Simulation summary

With HSEsol, we obtain for CSe$_2$ [P4$_2$/mnm] (pressurized to 1 GPa) a calculated band gap of 2.71 eV.
Calculations on HfV$_6$P$_4$ [P$\bar{6}$m2] with PBEsol+DMFT yield a largest long-lived d-shell local moment in the paramagnetic state of 0.333 μB, a largest equal-time local magnetic moment of any d shell of 1.859 μB and a quasiparticle mass renormalisation of 1.293.
With PBEsol, we obtain for In$_2$Al$_3$AsP$_4$ [R3m] (remark: without LO-TO splitting) a maximum zone-center phonon frequency (no LO-TO splitting) of 444 cm-1.
Calculations on In4AlN5 [Cm] (-1% biaxial strain in the (001) plane) with GFN1-xTB (tight binding) yield an E$_{strain}$ of 1.229 meV atom⁻¹ and an average in-plane stress (σ$_{xx}$ + σ$_{yy}$)/2 (tensile > 0) of -1.225 GPa.
With vdW-DF-cx, we obtain for Fe$_4$PtPdNi$_2$ [Cmmm] (pressurized to 10 GPa) a net magnetization of 1.57 Bohr magnetons per atom.
Calculations on SnHg$_3$S$_4$ [P$\bar{4}$3m] with r2SCAN+SOC yield a hole effective mass (harmonic mean over directions) of 0.922 m0.
With r2SCAN, we obtain for Cu$_2$ZnSiSSe$_3$ [Cm] a volumetric mass density of 5.014 g/cm^3, a ⟨d$_{NN}$⟩ of 2.268 angstrom, an a of 7.670 angstrom, a unit cell dimension b of 7.731 angstrom, a c of 6.656 angstrom and a conventional-cell β of 124.8 deg.
With HSE06, we obtain for TaPt6Ga [P4/mmm] a ΔE$_f$ of -0.78 eV per atom.
Calculations on SbGa3P2As2 [Cm] with PBEsol yield a V/N of 21.8 Å³ per atom.
Calculations on In4P2BiSb [Pmm2] (-1.5% uniaxial strain along [100]) with PBEsol+D3(BJ) yield an E$_{strain}$ of 1.409 meV atom⁻¹ and a uniaxial tensile stress (negative in compression) of -1.002 GPa.
Calculations on MoNb$_6$Au [Amm2] with LDA yield a density of states within about 0.2 eV of the Fermi energy of 0.855 states/eV per atom.
With HSE06, we obtain for Rb$_3$CoH$_6$ [Fm$\bar{3}$m] a ν$_H$ of 0.251, a longitudinal sound velocity v$_l$ (polycrystalline) of 3.592 km/s, a polycrystalline transverse sound velocity of 2.071 km/s and a Debye temperature Θ$_D$ from the average sound velocity of 274.2 K.
Calculations on BaAl$_2$ZrO$_6$ [P4/mmm] (pressurized to 20 GPa) with r2SCAN yield a ΔV/V$_0$ of -7.750 %.
Calculations on Na$_2$ScCrO$_4$ [P2/m] with MACE-MPA-0 (machine-learned potential) yield a bulk elastic modulus of 114 GPa.
With PBEsol, we obtain for NpS$_2$ [P4/nmm] a lowest optical-branch frequency at the BZ center (negative for an imaginary mode) of 70.13 cm-1.
With PBEsol+SOC, we obtain for AuFe2NW [P4/mmm, No. 123] (lattice fixed to that of CrFe2AuN) a density of states within about 0.2 eV of the Fermi energy of 1.091 states/eV per atom, a largest local magnetic moment (spin contribution) of 1.537 μB and a maximum magnitude of the site-projected orbital moment of 0.028 μB.
With r2SCAN+rVV10, we obtain for Ta$_2$SnS$_4$Se$_2$ [P3m1] a density of states within about 0.2 eV of the Fermi energy of 0.647 states/eV per atom.
In experiments on GaSb (F-43m), the transverse speed of sound is 2.52 km/s and the Debye temperature is 266 K (zincblende, 300 K). Calculations on zinc-blende GaSb with rev-vdW-DF2 yield a polycrystalline transverse sound velocity of 2.291 km/s and a Debye temperature Θ$_D$ from the average sound velocity of 243.0 K.
With r2SCAN, we obtain for Mg3Zn3S2Se4 [P3m1] (at 1 GPa) a hole effective mass (harmonic mean over directions) of 0.467 m0.
With r2SCAN, we obtain for HfV [Pm-3m] (spins parallel) (remark: doubtful) a V/N of 18.7 Å³ per atom.
Calculations on Ba$_2$CdSe$_2$F$_2$ [P$\bar{4}$m2] with PET-MAD-S 1.6 (machine-learned potential) yield a single-crystal elastic constant C44 of 31.19 GPa, a ν$_H$ of 0.270, a longitudinal sound velocity v$_l$ (polycrystalline) of 3.797 km/s, a polycrystalline transverse sound velocity of 2.130 km/s and a Debye temperature Θ$_D$ from the average sound velocity of 241.0 K.
Calculations on MnO6Sr2W [P2_1/c, No. 14] ((100) in-plane biaxial strain of +0.8%) with r2SCAN (remark: not the ground state) yield a net magnetization of 0.50 Bohr magnetons per atom.
With PBEsol+DMFT, we obtain for MnFeGe$_2$ [P4/mmm] a largest long-lived d-shell local moment in the paramagnetic state of 0.669 μB, a largest equal-time local magnetic moment of any d shell of 2.015 μB and a quasiparticle mass renormalisation of 1.617.
With PET-OMat-S (machine-learned potential), we obtain for Ti4RuCo4Ni [P4/mmm] a ΔE$_f$ of -0.38 eV per atom.
Calculations on SiCl4 [I-43m] (at 1 GPa) with rev-vdW-DF2 yield an electron band mass of 0.72 m0.
With TM, we obtain for BaMgAu [P$\bar{6}$2m] (uniaxially strained by -1.5% along [11$\bar{2}$0]) (remark: doubtful: the cells may differ in a second way, such as a distortion that only some of them made, so their differences needn't come from the stated change) a density of states within about 0.2 eV of the Fermi energy of 0.744 states/eV per atom.
Calculations on In2Al2P3Sb [Cm] with WC (remark: doubtful: it includes the strain energy of another functional's geometry) yield a ΔE$_f$ of -0.28 eV per atom.
Calculations on NbNi [P4/mmm] (at the lattice parameters of NbPd) with r2SCAN yield a density of states within about 0.2 eV of the Fermi energy of 0.914 states/eV per atom, a ⟨v$_F$⟩ of 4.192 10⁵ m/s, a spin polarization ratio near the Fermi energy of -4.45 % and a largest local magnetic moment (spin contribution) of 0.268 μB.
Calculations on C6H6N4O2 [P-1] (-2% biaxial strain in the (100) plane) with rVV10 (remark: doubtful) yield a hole effective mass (harmonic mean over directions) of 4.050 m0.
With PET-OMat-S (machine-learned potential), we obtain for Ta$_2$Nb$_2$C$_5$ [Cm] a V/N of 12.2 Å³ per atom.
Calculations on CaSb$_2$RuO$_6$ [R3] (uniaxially strained by -3% along [0001]) with SevenNet-0 (machine-learned potential) yield a V/N of 14.2 Å³ per atom.
Calculations on SnGe$_4$ [R$\bar{3}$m] with r2SCAN yield a calculated band gap of 0.00 eV.